tetragonal Ag₄Ge (I4/m) | r2SCAN | K0: 98 GPa
triclinic Cu₈Mg₁₆PtIn₇Se₃₂ (P1) | r²SCAN+rVV10 | K0: 55 GPa
MgCdTeS (P3m1) | r²SCAN+rVV10 | K0: 47 GPa
tetragonal BaMnAsF (P4/nmm) | r²SCAN+rVV10 | K0: 56 GPa
Bi3InSn2Se8 (C2/m) | r²SCAN+rVV10 | K0: 36 GPa
orthorhombic Na₂GeO₃ (Cmc2₁) | r²SCAN+rVV10 | K0: 63 GPa
cubic NiZnSb (F-43m) | r2SCAN | K0: 112 GPa
monoclinic CoIr₂Te₆ (C2/m) | r2SCAN | K0: 81 GPa
monoclinic AgRuF₇ (P2₁/c) | r²SCAN+rVV10 | K0: 25 GPa
hexagonal Mg₁₅Ga (P-6m2) | r2SCAN | K0: 41 GPa
orthorhombic Hf₆IrN₄ (Cmcm) | r2SCAN | K0: 234 GPa
hexagonal Ba₃V₂O₃S₄ (P6₃) | r2SCAN | K0: 49 GPa
stannite-type CuZn₂GaSe₄ | r2SCAN | K0: 67 GPa
AgSc16Mo7O48 (Fmmm) | r2SCAN | K0: 186 GPa
tetragonal ScNiAsO (P4/nmm) | r2SCAN | K0: 107 GPa
HfW2 (I4/mmm) | r2SCAN | K0: 211 GPa